DFT (PBEsol) gives orthorhombic Y<sub>2</sub>CrFe<sub>3</sub>Co<sub>2</sub>C<sub>2</sub> in Fmmm, no. 69 an E<sub>form</sub> of -0.06 eV atom⁻¹. BEEF-vdW predicts that a substitutional P impurity at the Se site in tetragonal Ga<sub>2</sub>Se<sub>2</sub>Te in I4<sub>1</sub>md, no. 109 (1 in 12) (remark: doubtful: it includes the strain energy of another functional's geometry) has a ΔE<sub>sub</sub> of 1.57 eV. r2SCAN meta-GGA gives tetragonal Hf<sub>4</sub>VN<sub>4</sub> (110) in I4/m, no. 87 (4.9 Å film) a density of electronic states g(E) within roughly 0.2 eV on either side of the Fermi level of 0.714 states/eV per atom. HSE06 hybrid DFT gives neutral Cu on the Au site (10-fold site) in tetragonal Au<sub>2</sub>Cu<sub>2</sub>Sn in I4mm, no. 107 (25-atom cell) a density of electronic states g(E) within roughly 0.4 eV on either side of the Fermi level of 0.248 states/eV per atom. HSE06 hybrid DFT gives monoclinic tin niobate (001) in C2/c, no. 15 (11.1 Å film) a specific surface energy of 0.62 J/m². HSE06 hybrid DFT predicts that a slab cut parallel to the (010) plane of Y<sub>7</sub>Pd<sub>2</sub>S<sub>2</sub> (about 15 Å thick (on the ordered crystal's own axes), with Bi for the outermost Y) has a density of electronic states g(E) within roughly 0.2 eV on either side of the Fermi level of 0.692 states/eV per atom. PET-MAD-S 1.6 (machine-learned potential) predicts that Si substituting for Al in PtZn2Al in P63/mmc (1 in 8) has a ΔE<sub>sub</sub> of 0.69 eV. HSE06+D3 predicts that a sheet of Zr2Se3Te in Cc (2 layers) has an energy of cleavage of 0.22 J/m². SevenNet-0 (machine-learned potential) predicts that orthorhombic lithium orthoniobate in Pmn2<sub>1</sub>, no. 31 has a Voigt–Reuss–Hill shear modulus of 27.64 GPa, an E<sub>Hill</sub> of 71.43 GPa, a Poisson's ratio (Voigt–Reuss–Hill average) of 0.292, a longitudinal acoustic velocity (polycrystalline average) of 5.502 km s⁻¹, a transverse elastic wave velocity in the polycrystal of 2.982 km s⁻¹ and a Debye temperature from elastic constants of 434.3 K. r2SCAN meta-GGA gives a substitutional Cr impurity at the Bi site in BGO (bismuth germanate) (1 in 8) a total spin moment per cell of 3 Bohr magnetons and a highest spin magnetic moment among all atomic sites of 2.504 Bohr magnetons. r2SCAN+SOC gives monoclinic Zr<sub>5</sub>NbC<sub>6</sub> (010) in C2/m, no. 12 (14.7 Å film) (remark: doubtful: it includes the strain energy of another functional's geometry) a specific surface energy of 3.33 J/m². MS-PBEl predicts that a neutral Se vacancy (site 5 of 6) in a sheet of TiSnSSe<sub>3</sub> (36-atom cell) (remark: doubtful) has a vacuum work function of 5.39 eV. DFT (PBEsol) gives monoclinic In<sub>5</sub>CP<sub>2</sub>N<sub>2</sub> in C2/m, no. 12 a density of electronic states g(E) within roughly 0.4 eV on either side of the Fermi level of 0.427 states/eV per atom. r2SCAN meta-GGA predicts that trigonal Ti<sub>3</sub>Si<sub>5</sub>C<sub>8</sub> in P3m1, no. 156 has an E<sub>form</sub> of -0.26 eV atom⁻¹. r2SCAN+D3(BJ) gives a freestanding sheet of trigonal La<sub>2</sub>PbI<sub>2</sub> in P-3m1, no. 164 (1 layer) an electron affinity χ of 4.00 eV. r2SCAN meta-GGA gives rhombohedral ordered In<sub>0.2</sub>Ga<sub>0.8</sub>P (11-20) in R3m, no. 160 (5.9 Å film) an ionization potential (IP) of 5.61 eV. r2SCAN+rVV10 predicts that a neutral Ga vacancy (next to 3 Au and 7 Cu) in triclinic Au<sub>3</sub>Cu<sub>7</sub>Ga<sub>4</sub> in P-1, no. 2 (28-atom cell) has a density of electronic states g(E) within roughly 0.4 eV on either side of the Fermi level of 0.297 states/eV per atom. HSE06 hybrid DFT gives V substituting for Ti (site 3 of 3) in Ti3CrAl2C2 in P3m1 (1 in 12) a density of electronic states g(E) within roughly 0.4 eV on either side of the Fermi level of 0.330 states/eV per atom. GW (G0W0@r2SCAN) gives trigonal InGa<sub>3</sub>Al<sub>2</sub>N<sub>6</sub> (10-10) in P31m, no. 157 (4.8 Å film) a calculated E<sub>gap</sub> of 3.36 eV. HSE06 hybrid DFT gives cubic RuCo<sub>2</sub>Al (110) in Fm-3m, no. 225 (4.1 Å film) a density of electronic states g(E) within roughly 0.2 eV on either side of the Fermi level of 0.566 states/eV per atom, a DOS spin polarization near E<sub>F</sub> of -32.75 % and a highest spin magnetic moment among all atomic sites of 2.012 Bohr magnetons. HSE06 hybrid DFT gives the (100) surface of SrIrGe3 in I4mm (11.1 Å film) (remark: doubtful: it includes the strain energy of another functional's geometry) a specific surface energy of 0.95 J/m². optB88-vdW gives orthorhombic Sr<sub>7</sub>Pd<sub>2</sub>Ag<sub>2</sub> in Imm2, no. 44 a density of electronic states g(E) within roughly 0.4 eV on either side of the Fermi level of 0.605 states/eV per atom. DFT (PBEsol) gives Ge substituting for Al in CaAlB3O7 in Cmme (1 in 4) a ΔE<sub>sub</sub> of 5.97 eV. HSE06 hybrid DFT predicts that the (11-20) surface of BaSbAsO6 in P312 (7.7 Å film) has a calculated minimum vertical band gap of 4.256 eV. MACE-MPA-0 (machine-learned potential) predicts that monoclinic calcium pyroniobate (110) in C2/m, no. 12 (10.9 Å film) has a specific surface energy of 0.65 J/m². DFT (PBEsol) gives antiperovskite La3InO in Pm-3m a density of electronic states g(E) within roughly 0.4 eV on either side of the Fermi level of 0.694 states/eV per atom. MACE-MPA-0 (machine-learned potential) predicts that a substitutional Al impurity at the Sn site in orthorhombic PbSnS<sub>3</sub> in Pnma, no. 62 (1 in 8) (remark: doubtful: it includes the strain energy of another functional's geometry) has a ΔE<sub>sub</sub> of -1.09 eV. r2SCAN+D4 gives a freestanding sheet of rhombohedral copper peroxide in R-3m, no. 166 (2 layers) a density of electronic states g(E) within roughly 0.2 eV on either side of the Fermi level of 1.180 states/eV per atom. SG4 gives a substitutional Na impurity at the Zr site in CrB-type ZrAl in Cmcm, no. 63 (1 in 12) (remark: doubtful: it includes the strain energy of another functional's geometry) a ΔE<sub>sub</sub> of 2.59 eV. SevenNet-l3i5 (machine-learned potential) gives a neutral F vacancy (5-fold site) in Cs2InF5 in P4/mmm (32-atom cell, from the pure elements) a formation energy E<sub>f</sub> of 3.91 eV. r2SCAN+rVV10 predicts that tetragonal ordered Sc<sub>0.5</sub>Al<sub>0.5</sub>N (110) in P4/nmm, no. 129 (10.8 Å film) has a specific surface energy of 1.31 J/m². HISS+SOC predicts that the (100) surface of Mg2HfO4 in C2/m (10.6 Å film) has a calculated E<sub>gap</sub> of 6.47 eV.